When an O atom (bonded to 3 In and 1 Zn; 2.98 Å from the defect) at interstitial H (charge -1; as H on metal; nearest metals In at 1.9 Å, In at 2.0 Å, Zn at 3.3 Å, Zn at 3.3 Å and Ga at 3.3 Å) in a-InGaZnO4 is calculated with r²SCAN (remark: such values missed their lab check; a learned potential made the glass; usually not the lowest form at this charge; the sign means little, as η is near 1), the C_Q(¹⁷O) is 2.31 MHz and the electric-field-gradient (EFG) asymmetry η is 0.91.